We ran HSE06 on the O_N-V_N complex in wurtzite AlN (space group P6_3mc, no. 186) (charge -1, spin 1/2, about Cs symmetry, nucleus: Al with 4 N at 1.86 to 1.90 Å, 5.2 Å from the atom with the most spin, mean of 2 alike) (remark: the isotropic part lacks core polarization) and found that its principal ²⁷Al hyperfine coupling of smallest magnitude is 23.9 MHz, its aluminum-27 A-tensor principal value ranked second by magnitude is 24.0 MHz and its principal ²⁷Al hyperfine coupling of largest magnitude is 28.9 MHz.
When F_O in sapphire (Al2O3) (charge 0, spin 1/2, about C2 symmetry, nucleus: Al with 6 O at 1.82 to 1.99 Å, 2.76 Å from the atom with the most spin, mean of 2 alike) is calculated with HSE06 (remark: this charge is never the stable one; the isotropic part lacks core polarization), the principal ²⁷Al hyperfine coupling of smallest magnitude is 35.3 MHz, the aluminum-27 A-tensor principal value ranked second by magnitude is 35.7 MHz and the principal ²⁷Al hyperfine coupling of largest magnitude is 39.7 MHz.